formula & symmetry & theory & total magnetic moment per atom [μB/atom] \\
\hline
lithium thallium beryllium sulfide LiTlBe2S4 & I-4, no. 82 & r²SCAN+rVV10 & 0.0 \\